Computed values

r²SCAN run on Ta2O5 (P6/mmm), (0001) surface finished: surface energy = 0.7 J/m2
r2SCAN+rVV10 run on (102) ordered InSb0.5As0.5 surface (P212121, orthorhombic) finished: surface energy = 0.5 J/m2
r²SCAN run on (310) Na2Sn2W3O12 surface (I213, cubic) (remark: perhaps lowered by a distortion) finished: surface energy = 0.3 J/m2
r²SCAN run on (001) m-Nb12O29 surface finished: surface energy = 0.6 J/m2
r²SCAN run on Ag3Cu4O8 (P-1), (100) surface finished: surface energy = 0.4 J/m2
r²SCAN run on La2Pd5Si2 (P4/mmm), (112) surface finished: surface energy = 1.2 J/m2
r²SCAN run on (001) RbInO2 surface (Pbca, orthorhombic), same orientation, cut at a different position finished: surface energy = 0.9 J/m2
r2SCAN+rVV10 run on Ag2Ga2Te3Se (C2), (001) surface finished: surface energy = 0.5 J/m2
r²SCAN run on (111) Ta3Al2C surface (P4132, cubic) finished: surface energy = 2.6 J/m2
r2SCAN+rVV10 run on (110) zinc-blende CdS surface finished: surface energy = 0.6 J/m2
r2SCAN+rVV10 run on (01-12) Cs4AsO3 surface (R-3m, rhombohedral) finished: surface energy = 0.2 J/m2
r²SCAN run on (001) RbNi18Al12Te2 surface (P4/mmm, tetragonal), spin-unpolarized finished: surface energy = 0.3 J/m2
r²SCAN run on (001) Zr3O4S2 surface (I4/mmm, tetragonal) finished: surface energy = 0.5 J/m2
r²SCAN run on (100) CuSc5S8 surface (F-43m, cubic) finished: surface energy = 0.5 J/m2
r²SCAN run on (20-21) Zr4W3Mo3Re2 surface (P-6m2, hexagonal) finished: surface energy = 3.0 J/m2
r2SCAN+rVV10 run on (001) Rb4Cd2WO2F10 surface (Pm, monoclinic) finished: surface energy = 0.4 J/m2